DFT results

compound  case  method  remark  ⁷⁵As nuclear quadrupole coupling constant [MHz]
GaAs  V(Ga)–O(As) complex, charge -1, spin 1/2, about Cs symmetry, nucleus: As with 4 Ga at 2.45 to 2.47 Å, 4.16 Å from the atom with the most spin, mean of 2 alike, the lower in isotropic coupling's size of 2 such  PBEsol on HSE06 geometries  rough, as it's sensitive to the k-mesh  9.56